Simulation summary

| Compound | Space group | Case | Method | Remark | Result |
|---|---|---|---|---|---|
| rutile SnO2 | P42/mnm | interstitial Li, in the lowest form on its migration path | GGA-PBEsol | not checked against measurements | ΔV_rel (q = +1, EF = EV) 4.4 Å^3; V_rel (q = +1, EF = CBM) 13.0 Å^3 |
| interface model 2 of SiO2 on Si(001) | - | Si dangling bond (backed by three Si, a centre of the Pb family) near the interface, 1.2 Å into the Si from interface 2, total charge 0, reaction: Si-H + H2O → Si-OH + H2 | HISS + transition-state theory with a kT/h prefactor | one path at one site in one model; a route with other bond changes is lower; not checked against measurements | log10(kf/s⁻¹) with zero-point energy correction at 125 °C -11.1; log10(kf/s⁻¹) with zero-point energy correction at 400 °C -1.1; zero-point-corrected log10 of the reverse reaction rate in s⁻¹ at 125 °C -15.7; zero-point-corrected log10 of the reverse reaction rate in s⁻¹ at 400 °C -3.8 |
| Al-N3 dangling bond near the polar Al0.25Ga0.75N/Si3N4 interfaces | - | 0.7 Å into the Al0.25Ga0.75N from interface 1, the metal face, (0001), of Al0.25Ga0.75N against Si3N4, total charge +1, reaction: Al-H + H on an anion → bare Al + H2 | r²SCAN | one path at one site in one model; only H's modes are counted; not checked against measurements | zero-point energy of the transition state minus that of the reactant state, with hydrogen -0.118 eV; ΔZPE of the forward barrier for D -0.084 eV; ΔZPE of the reverse barrier with hydrogen -0.028 eV; zero-point energy correction to the reverse barrier for deuterium -0.020 eV; zero-point vibrational energy (ZPVE) correction to the energy of reaction, with H -0.090 eV; ΔZPE of reaction for D -0.064 eV |
| bare TiN(100) | - | inhibitor layer of imidazole (bound by imidazole → C3H3N2* + ½ H2), 1.78 nm² cell | RPBE//r2SCAN+rVV10 | r2SCAN+rVV10 missed its lab check on layers' densities and losses | saturation packing density, limited by available sites or by a loss of over 0.6 eV in energy gain relative to the first molecule 3.9 molecules per nm² |
| gas-phase reaction Mo(cyclo[CH2CHCHCHCHCHCH])(CO)2 + SiH3OH → MoH(cyclo[CH2CHCHCHCHCHCH])(OSiH3)(CO)2 | - | second reactant: a molecular model of a lone silanol, in its smallest model; surface modeled: silica | r2SCAN-D4//ωB97X-D3(BJ) | not checked against measurements | enthalpy of reaction at 298 K -76.6 kJ mol⁻¹ |
| N impurity replacing O at the 180° DW on (010) in the polar o-phase (Pca2_1) of HfO2 | - | with the tetragonal pattern kept and the polar layers in register, at -1% biaxial strain across the polar axis, charge -1, defect at (0.25, 0.75, 0.25) of the non-polar parent's cell, 3-fold O site, one defect per 53 Å² of wall | PBEsol on r2SCAN+rVV10 geometries | not checked against measurements; uncorrected for its images' field, which can attract the wall | magnitude of the energy change of the defect from one domain to the other 0.001 eV |
| F-doped amorphous In-Ga-O (one F_O, In:Ga = 1:5) | - | site: O, original bonds: O–Ga 1.85 Å, O–Ga 1.86 Å, O–In 2.18 Å | HSE | a learned potential made the glass; not checked against measurements; one site in one model | reaction energy ΔE for V_O (charge 0) + ½F2 → filled site (charge +1) with EF at the conduction band minimum (negative if favourable) -3.90 eV; reaction energy ΔE for V_O (charge +2) + ½F2 → filled site (charge +1) with EF at the conduction band minimum (negative if favourable) -5.66 eV |
| Si DB with N_2O backbonding near the Si4O5N2/Si(001) interface | - | 1.9 Å into the amorphous Si4O5N2 from interface 1, total charge 0, reaction: Si• + HCl → Si-Cl + H | LC-ωPBE + transition-state theory with a kT/h prefactor | one path at one site in one model; an end point may not be fully relaxed; not checked against measurements | log10(kf/s⁻¹) with zero-point energy correction at 125 °C 1.6; log10(kf/s⁻¹) with zero-point energy correction at 400 °C 6.4; zero-point-corrected log10 of the reverse reaction rate in s⁻¹ at 125 °C 1.9; zero-point-corrected log10 of the reverse reaction rate in s⁻¹ at 400 °C 6.6 |